Calculated properties

Sc2Pt4ZnCd (Cmmm) by DFT-HSE06 -> E_form -1.08 eV per atom
Mg3Hf2ZrO9 (Cmmm) by DFT-r2SCAN -> E_form -2.86 eV per atom
Ni2Si (P-62m) by DFT-PBEsol -> E_form -0.62 eV per atom [lab value: Ni2Si (Pnma): formation enthalpy -33.6 kcal/mol, or -0.486 eV/atom (298 K)]
Zn4SeSPo2 (I-4) by DFT-PBEsol -> E_form -0.41 eV per atom